Computed values

According to PET-OMat-S (machine-learned potential), CSi3 (P-4m2) has a volume of 14.9 Å³/atom.

According to PBEsol, GeTiO<sub>3</sub> (R-3, no. 148) (-1% equibiaxial strain in (0001)) has a hole mass (harmonic mean over directions) of 0.577 m_e.